DFT results

r2SCAN predicts that Pd3AgAu4 (I4/mmm) has a unscreened plasma energy of free electrons of 5.42 eV, a least unscreened plasma energy over polarisations of 4.79 eV, a plasmonic quality −ε1/ε2 at 633 nm of 0.54, a sunlight absorbed by an opaque piece of 34 %, a daylight through a 10 nm film of 31 % and a width of hyperbolic range of 0.00 eV. r2SCAN predicts that Pd8GaSn2 (Immm) has a unscreened plasma energy of free electrons of 4.92 eV, a least unscreened plasma energy over polarisations of 4.67 eV, a plasmonic quality −ε1/ε2 at 633 nm of 0.42, a sunlight absorbed by an opaque piece of 35 %, a daylight through a 10 nm film of 26 % and a width of hyperbolic range of 0.00 eV. r²SCAN+rVV10 gives La6CSe5 (C2/m) a unscreened plasma energy of free electrons of 3.64 eV, a least unscreened plasma energy over polarisations of 3.52 eV, a lowest plasmon of 1.65 eV, a width of clear window above plasmon of 0.00 eV, a sunlight absorbed by an opaque piece of 57 % and a daylight through a 10 nm film of 73 %. r2SCAN gives LaAu2Sn3 (C2/m) a unscreened plasma energy of free electrons of 2.91 eV, a least unscreened plasma energy over polarisations of 2.40 eV, a lowest plasmon of 12.59 eV, a plasmonic quality −ε1/ε2 at 633 nm of 0.28, a sunlight absorbed by an opaque piece of 37 % and a daylight through a 10 nm film of 20 %.